Computed values

Calculations on monoclinic AgBiTe in C2/c with DFT (r2SCAN) yield an average of the 6 shortest interatomic distances from the Ag site of 3.006 angstrom.